PBEsol run on CsIn3Br4 in Cmmm (remark: doubtful) finished: hole effective mass mh* harmonically averaged over directions = 0.303 m_e
LDA run on LiRhSe2 in R-3m finished: hole effective mass mh* harmonically averaged over directions = 1.712 m_e, median of the energy distribution of optical transitions = 2.029 eV